DFT results

Y2O2Te (yttrium oxytelluride) in I4/mmm, tetragonal by diffusion Monte Carlo on cohesion (with LDA's fixed nodes, against r2SCAN+rVV10) -> DMC correction to the cohesive energy -0.11 eV atom⁻¹
B1 potassium bromide by diffusion Monte Carlo on cohesion (with LDA's fixed nodes, against r2SCAN+rVV10) -> DMC correction to the cohesive energy 0.01 eV atom⁻¹
(SeOF3)(PF6) in Pnma by diffusion Monte Carlo on cohesion (with LDA's fixed nodes, against r2SCAN+rVV10) -> DMC correction to the cohesive energy -0.20 eV atom⁻¹
cubic aluminium phosphide by diffusion Monte Carlo on cohesion (with LDA's fixed nodes, against r2SCAN+rVV10) -> DMC correction to the cohesive energy -0.17 eV atom⁻¹
monoclinic strontium orthosilicate by diffusion Monte Carlo on cohesion (with LDA's fixed nodes, against r2SCAN) -> DMC correction to the cohesive energy -0.05 eV atom⁻¹
Ca3P2 in P-3m1 by diffusion Monte Carlo on cohesion (with LDA's fixed nodes, against r2SCAN) -> DMC correction to the cohesive energy -0.21 eV atom⁻¹
Al4SiC4 in Pnma by diffusion Monte Carlo on cohesion (with LDA's fixed nodes, against r2SCAN) -> DMC correction to the cohesive energy -0.03 eV atom⁻¹
SrAl2As2O7 in R32 by diffusion Monte Carlo on cohesion (with LDA's fixed nodes, against r2SCAN) -> DMC correction to the cohesive energy -0.03 eV atom⁻¹